Q: What does r2SCAN give for Ru4CrV5 in P4/mmm?
A: The E_form is -0.29 eV/atom.

Q: What does r2SCAN give for La5CoAg in C2/c?
A: The E_form is -0.03 eV/atom.

Task: estimate the r2SCAN result for Pd8La2P in Amm2.
Answer: E_form -0.81 eV/atom

Q: What does r2SCAN give for Ga2AgMg in P4/mmm?
A: The E_form is -0.06 eV/atom.

Task: estimate the r2SCAN result for ordered La2Mg0.5Zn0.5 in P4/mmm.
Answer: E_form -0.16 eV/atom

Q: What does r2SCAN give for Zr2CuGe in P21/m?
A: The E_form is -0.58 eV/atom.

Task: estimate the r²SCAN+U result for Cu4AgF7 in Imm2.
Answer: E_form -1.51 eV/atom

Q: What does r²SCAN+rVV10 give for AuK4OBr in Cmcm?
A: The E_form is -1.14 eV/atom.

Task: estimate the r2SCAN result for Sc3NiZn2 in P4/mmm.
Answer: E_form -0.42 eV/atom

Q: What does r2SCAN give for GaTaO4 in Pbcn?
A: The E_form is -2.67 eV/atom.

Task: estimate the r²SCAN+rVV10 result for LuPoBr in Pmmn.
Answer: E_form -1.55 eV/atom

Q: What does r2SCAN give for TbAg2Si2 in I4/mmm?
A: The E_form is -0.43 eV/atom.

Task: estimate the r²SCAN+rVV10 result for Rb2IrCl4F2 in C2/m.
Answer: E_form -1.80 eV/atom

Task: estimate the r²SCAN+rVV10 result for GaSb in P4_2/mnm.
Answer: E_form -0.12 eV/atom
Measurements on GaSb (F-43m) find a formation enthalpy of -41.8 kJ/mol (298 K).

Task: estimate the r2SCAN result for BaTlIO6 in P-31c.
Answer: E_form -1.21 eV/atom

Q: What does r2SCAN give for NaBi2Sb3O11 in Pn-3?
A: The E_form is -1.60 eV/atom.

Task: estimate the r2SCAN result for Tl6PoO6 in R-3.
Answer: E_form -0.77 eV/atom

Q: What does r2SCAN give for Tl4Si5O12 in C2/c?
A: The E_form is -2.42 eV/atom.

Q: What does r2SCAN give for La2Ni3PdP4 in P-4m2?
A: The E_form is -1.07 eV/atom.

Task: estimate the r2SCAN result for GaCuSr in P-62m.
Answer: E_form -0.21 eV/atom

Task: estimate the r2SCAN result for SrMg5In7 in Imm2.
Answer: E_form -0.22 eV/atom

Q: What does r2SCAN give for Ti3Ni4P4 in Pm?
A: The E_form is -1.02 eV/atom.

Q: What does r2SCAN give for Al10Ca7 in R-3m?
A: The E_form is -0.32 eV/atom.

Q: What does r2SCAN give for Na2HoWO4(PO4) in Ibca?
A: The E_form is -2.77 eV/atom.